crystal; case; theory; remark; infrared band strength per cell for out-of-plane polarisation [km/mol]
Q³ α-cristobalite SiO₂(101) surface (4.9 SiOH nm⁻²); band of the B-O stretch of O bonded to B and Si (one mode per cell) at the reacting site after the step O-H* + BCl3 → O-BCl2* + HCl, supercell cross-section 1.6 nm²; r2SCAN+rVV10; "not checked against measurements; the product may have lower forms"; 400